Computed values

Formula  Case  Method  Remark  min E$_{seg}$ vs. interstitial solute in bulk Mo (E$_{seg}$ < 0: segregation favored) [eV]
C at the Σ13 (510)[001] symmetric tilt grain boundary in bcc Mo  one solute atom per 0.76 nm²  PBEsol  the same calculation in r2SCAN missed its lab check  -2.66